DFT results

crystal, space group, method, remark, average volume per atom [A^3/atom]
NaLi3Be2Te3S, Cm, PBEsol, -, 20.7
P4Te3, R-3m, HSE06, doubtful: it relaxed to a cell whose proportions differ from the given one's by over 8%, 22.8
ordered SrZn0.5Cd1.5GeSi, C2, HISS, -, 22.2
W2Ti2CuAl3, P4mm, PBEsol, -, 14.9